DFT results

According to r2SCAN+rVV10, the tetragonal mercury indium aluminum selenide HgInAlSe$_{4}$ (100) surface [#82] has a surface energy per unit area of 0.5 J/m2. At the r²SCAN level, the B19 IrW (011) surface shows an E$_{vac}$ − E$_{F}$ of 4.7 eV. According to r²SCAN, orthorhombic yttrium indium nitride Y$_{3}$InN [#63] has a crystallographic density D$_{x}$ of 5.73 g/cm3, a decomposition energy (negative if stable) of 110 meV/atom, an E$_{coh}$ per atom of 4.98 eV per atom and a DOS at E$_{F}$ of 0.39 per eV per atom. At the r²SCAN level, CaPt5Si12 [C2/m] shows an atomic volume of 17 A^3/atom. At the DFT-LDA level, Re2N [P63/mmc] shows an atomic volume of 11 A^3/atom. According to G0W0 with spin-orbit coupling, alpha-germanium monosulfide has a theoretical E$_{g}$ of 1.8 eV. In the lab, it shows a band gap of 1.65 eV (orthorhombic, direct). According to r²SCAN, monoclinic Hf$_{4}$C$_{2}$N [#12] has a crystallographic density D$_{x}$ of 12.86 g/cm3, a decomposition energy (negative if stable) of 96 meV/atom, an E$_{coh}$ per atom of 7.69 eV per atom and a DOS at E$_{F}$ of 0.31 per eV per atom. At the GGA-PBEsol level, the (01-12) surface of Zr5C3As2 [R-3m] shows an E$_{vac}$ − E$_{F}$ of 4.2 eV. At the r²SCAN level, the (110) facet of tetragonal UPt$_{8}$ intermetallic [#139] shows a surface energy per unit area of 1.6 J/m2. According to the study of a defect (r2SCAN, against HSE06's band edges), substitutional nickel on the copper site in tetragonal lanthanum copper oxyselenide [#129] has a defect formation energy E$_{f}$ (E$_{F}$ at midgap, most favorable chemical potentials) of 0.51 eV. At the HSE06+TS (on r2SCAN+rVV10's structures) level, rhombohedral Sn$_{3}$As$_{2}$Te$_{2}$S$_{4}$ [#166] (scheme: MBD-FI, parts: layers) shows an interlayer binding energy at the HSE06+TS level of 16.3 meV/Å². At the r²SCAN level, Ba2Sn [Pnma] shows a shear modulus of 11 GPa and an E-modulus of 29 GPa. At the r2SCAN+U level, orthorhombic cesium cobalt oxide Cs$_{2}$CoO$_{3}$ [#63] shows a mean specific surface energy of the Wulff polyhedron of 0.25 J/m2, a surface area fraction of the dominant form on the equilibrium crystal shape of 55 %, a flatness of the equilibrium crystal habit of 2.23, an elongation of the Wulff shape of 1.148, a sphericity of the Wulff shape of 0.78 and an energy of formation of a 5 nm nanocrystal of -1.324 eV per atom. According to r2SCAN+rVV10, the (101) surface of Cu2InAlS4 [I-4] has a semilocal electron affinity χ = E$_{vac}$ − E$_{C}$ of 4.15 eV and a semi-local DFT ionization potential (IP) of 5.48 eV. At the r²SCAN level, trigonal Ta$_{2}$CH$_{2}$ [#164] shows a theoretical E$_{g}$ of 0.0 eV. According to r2SCAN+rVV10, the (111) surface of Li2PtSb [F-43m] has a surface energy per unit area of 0.8 J/m2. At the r²SCAN level, Ho2O2Se [P-3m1] shows a crystallographic density D$_{x}$ of 8.67 g/cm3 and a decomposition energy (negative if stable) of -93 meV/atom. According to r²SCAN, orthorhombic Hf$_{2}$Rh$_{5}$Sn intermetallic [#55] has an E$_{f}$ of -0.9 eV per atom. At the GGA-PBEsol level, rhombohedral hafnium nickel silicide HfNi$_{6}$Si$_{4}$ [#166] shows an atomic volume of 12 A^3/atom. At the r²SCAN level, triclinic tricalcium aluminate [#1] shows an incompressibility of 68 GPa. According to r²SCAN, triclinic scandium tungsten rhenium oxide Sc$_{7}$W$_{12}$ReO$_{48}$ [#1] (remark: the magnetic order is undecided) has a magnetic moment of 0.0 Bohr magnetons per atom. According to r²SCAN, the (11-23) surface of Mg2Zn7 [R-3m] (remark: perhaps lowered by a distortion) has a surface energy per unit area of 0.9 J/m2. According to r2SCAN+U, monoclinic CoYbB5O10 [No. 14] has an E$_{f}$ of -2.7 eV per atom. According to r2SCAN+rVV10, hexagonal titanium lead carbide Ti$_{4}$PbC$_{3}$ [#194] has a crystallographic density D$_{x}$ of 7.12 g/cm3, a decomposition energy (negative if stable) of 5 meV/atom, an E$_{coh}$ per atom of 6.61 eV per atom and a DOS at E$_{F}$ of 0.32 per eV per atom.